Formula  Case  Method  Remark  Result
a free-standing (101) film of 3 cation layers cut from tetragonal (P42/nmc) Hf0.5Zr0.5O2  indexed on a 3.6 × 3.6 × 5.2 Å cell, Hf and Zr in alternate planes, in-plane lattice relaxed, with areas as cut, bare  r2SCAN+rVV10  the same calculation in HSE06 missed its lab check; the k-mesh can miss a band edge  depth of the bulk valence band maximum below the higher of the two surface vacuum levels 7.60 eV; ionisation energy from the bulk band edge (face with the lower vacuum level) 7.58 eV
free-standing (001) slab of monoclinic (P21/c) HfO2 with 6 cation layers  Al,F co-doped 2×1 cell, 1 Al on Hf and 1 F on O per 53 Å² cell, bare, dopants in the second cation layer  one-shot HSE06 on r2SCAN+rVV10 orbitals and geometries  not checked against measurements; the k-mesh can miss a band edge  ionisation potential of the dopant-side surface 8.19 eV; ionization energy (IE) on the side opposite the dopants 8.17 eV; electron affinity of the surface near the dopants 2.80 eV; electron affinity (EA) at the face farther from the dopants 2.78 eV; calculated E_gap (counting any surface states) 5.39 eV
free-standing (101) slab of monoclinic (P21/c) HfO2 with 3 cation layers  uncovered surfaces  HSE06 on r2SCAN+rVV10 geometries  not checked against measurements; the film left that phase as it relaxed, and what it became depends on the search; the k-mesh can miss a band edge  average ionization potential of the two surfaces 9.86 eV; calculated E_gap (counting any surface states) 6.64 eV
a free-standing (100) film of 12 cation layers cut from α-PbO2-type (Pbcn) GeO2  indexed on a 4.3 × 5.3 × 4.8 Å cell, bare  r2SCAN+rVV10  the same calculation in HSE06 missed its lab check; the k-mesh can miss a band edge  ionization energy (IE) from the bulk VBM to the mean vacuum level of the two faces 9.25 eV
a free-standing (-111) film of 6 cation layers cut from monoclinic (P21/c) HfO2  2×1 cell, bare, doped with 2 La for Hf and 1 O vacancy per 87 Å² cell, dopants in the middle layers  r2SCAN+rVV10  not checked against measurements; the k-mesh can miss a band edge  ionisation energy I measured to the upper of the slab's two vacuum levels 6.86 eV; E_vac − E_VBM at the surface with the lower E_vac 6.45 eV; electron affinity of the surface with the higher vacuum level 2.92 eV; electron affinity (EA) on the lower-vacuum-level side 2.51 eV; calculated E_gap (counting any surface states) 3.94 eV
theta-Al2O3 (010) slab model (space group C2/m, 9 cation layers, no substrate)  11.8 x 2.9 x 5.6 Å reference cell for hkl, uncovered surfaces  r2SCAN+rVV10  not checked against measurements; the k-mesh can miss a band edge  average ionization potential of the two surfaces 7.29 eV; electron affinity averaged over both surfaces 3.59 eV; calculated E_gap (counting any surface states) 3.70 eV
unsupported 6-cation-layer (111) slab cleaved from ferroelectric o-Hf0.5Zr0.5O2 (Pca21)  polar axis c, Hf and Zr in alternate planes, with 1 × (OH⁻ added on the positive face and H⁺ added on the negative face), doped with 2 La for Hf and 1 O vacancy per 45 Å² cell, dopants in the outermost cation layer at the polarization's positive face  one-shot HSE06 on r2SCAN+rVV10 orbitals and geometries  not checked against measurements; sensitive to the arrangement of H; the k-mesh can miss a band edge  IP of the P+ surface 6.36 eV; ionisation energy I of the surface with negative bound charge 7.03 eV; EA (positive polar face) 0.78 eV; electron affinity (negative polarization face) 1.45 eV; calculated E_gap (counting any surface states) 5.58 eV
unsupported 6-cation-layer (100) slab cleaved from ferroelectric o-ZrO2 (Pca21)  polar axis along c, 1×2 supercell, clean surfaces, 1 Zn substituting for Zr in the outermost cation layer, 1 O vacancy, both per 51 Å² supercell  one-shot HSE06 on r2SCAN+rVV10 orbitals and geometries  not checked against measurements; the k-mesh can miss a band edge  ionisation potential of the dopant-side surface 8.41 eV; ionization energy (IE) on the side opposite the dopants 8.35 eV; electron affinity of the surface near the dopants 3.18 eV; electron affinity (EA) at the face farther from the dopants 3.12 eV; calculated E_gap (counting any surface states) 5.23 eV